First-principles data

With DFT (LDA), we obtain for substitutional Ge on the Sn site in Sn2TlBr5 in Fmmm, orthorhombic (1 in 8) (remark: doubtful: it includes the strain energy of another functional's geometry) a substitution energy of 0.90 eV.
Calculations on substitutional Cu on the Ni site in NiZr2Ge2 in C2/m, monoclinic (1 in 6) with OFR2 (remark: doubtful: it includes the strain energy of another functional's geometry) yield a substitution energy of 0.69 eV.
With r²SCAN+SOC, we obtain for Mg substituting for Zr in ZrS in P4/nmm (1 in 16) (remark: doubtful) a substitution energy of 0.62 eV.
With DFT-PBEsol, we obtain for substitutional Sc on the Hf site in CoHfGe2 in P4/nmm, tetragonal (1 in 8) a substitution energy of -0.20 eV.
With DFT-HSE06, we obtain for B substituting for N in Ti4ZnInN2 in P-6m2 (1 in 8) a substitution energy of 2.34 eV.
With DFT-PBEsol, we obtain for substitutional Se on the As site (site 2 of 4) in Ga8P3As4Sb in Pm, monoclinic (1 in 8) (remark: doubtful) a substitution energy of 0.19 eV.
Calculations on substitutional Ag on the Hg site (site 2 of 4) in ordered HgS0.125Te0.875 in Fmm2, orthorhombic (1 in 16) with MACE-MPA-0 (machine-learned potential) yield a substitution energy of 0.09 eV.
Calculations on Ba substituting for Sr in orthorhombic SrSnO3 in Pnma (1 in 8) with PET-OMat-S (machine-learned potential) yield a substitution energy of 0.48 eV.
Calculations on substitutional Se on the W site in orthorhombic WP2 (1 in 12) with DFT-r2SCAN yield a substitution energy of 4.02 eV.
Calculations on substitutional Ga on the Mg site in ordered Mg0.5Zn0.5Ag in Fm-3m, cubic (1 in 8) with DFT-r2SCAN yield a substitution energy of 0.59 eV.
Calculations on substitutional Cu on the Au site in ZnAuYLa in F-43m, cubic (1 in 8) with r²SCAN+SOC (remark: doubtful: it includes the strain energy of another functional's geometry) yield a substitution energy of 1.43 eV.
With DFT-r2SCAN, we obtain for substitutional Sc on the Mg site in MoMgF5 in C2/c, monoclinic (1 in 4) (remark: not the ground state) a substitution energy of -0.28 eV.